r²SCAN predicts that Cr diffusing interstitially in cubic Ni3 Si1 (space group Pm-3m) has a QTAIM charge of Cr in the ground-state configuration of 0.87 e, a m_Cr, lowest-energy state of 2.80 Bohr magnetons, a defect relaxation volume in the ground state of 22.6 Å^3, a shortest Cr–Ni interatomic distance in the most stable configuration of 2.50 Å and a shortest Cr–Si interatomic distance in the most stable configuration of 2.58 Å.
r²SCAN predicts that vacancy-mediated migration of Cr in tetragonal N3 Nb4 (space group I4/mmm) (substituting for Nb, as a complex with a vacant Nb site) has a QTAIM charge of Cr in the ground-state configuration of 1.26 e, a m_Cr, lowest-energy state of 2.54 Bohr magnetons, a defect relaxation volume in the ground state of -6.5 Å^3 and a shortest Cr–N interatomic distance in the most stable configuration of 2.09 Å.
r²SCAN gives a Cr interstitial defect in tetragonal Ta (space group P42/mnm) a QTAIM atomic charge q(Cr) of -0.80 e, a local magnetic moment on Cr of 0 Bohr magnetons, a relaxation volume of 13.8 Å^3 and a closest Cr-Ta contact of 2.16 Å.
r²SCAN predicts that Cr diffusing interstitially in orthorhombic Si2 Zr1 (space group Cmcm) (axis convention c < a < b) has a q_Bader(Cr) at the transition state of 0.31 e, a transition-state chromium magnetic moment of 2.90 Bohr magnetons, a relaxation volume ΔV_rel at the transition state of 17.3 Å^3, a shortest Cr–Si separation in the transition-state geometry of 2.33 Å and a shortest Cr–Zr separation in the transition-state geometry of 2.71 Å.
r²SCAN gives vacancy-mediated migration of Cr in trigonal Al3 Ni2 (space group P-3m1) (substituting for Ni, as a complex with a vacant Ni site) a QTAIM charge of Cr in the ground-state configuration of -0.08 e, a m_Cr, lowest-energy state of 2.64 Bohr magnetons, a defect relaxation volume in the ground state of 1.1 Å^3, a shortest Cr–Al interatomic distance in the most stable configuration of 2.54 Å and a shortest Cr–Ni interatomic distance in the most stable configuration of 2.79 Å.